Simulation summary

## PtTe (R-3m)
r2SCAN+rVV10 results
bulk modulus: 68 GPa